Compound, System, Method, Remark, Calculated mean energy of the minority-spin impurity band in the gap (above the valence band edge) [eV], Calculated bottom of the minority-spin impurity band in the gap (above the valence band edge) [eV], Calculated top of the minority-spin impurity band in the gap (above the valence band edge) [eV], Filling of the minority-spin impurity band in the gap [%], Share on Ce of the minority-spin impurity band in the gap [%], Share on Ce's neighbors of the minority-spin impurity band in the gap [%]
"cerium-doped Ga2O3 in the α (R-3c) phase (Ce on 6.25% of Ga sites, 2.6×10²¹ Ce atoms per cm³)", "periodic array of neutral dopants, at the undoped r2SCAN lattice, no spin-orbit coupling", r2SCAN, "not checked against measurements; dopant states pin the Fermi level, so the carrier count is an estimate", 0.26, 0.06, 0.37, 100, 7, 47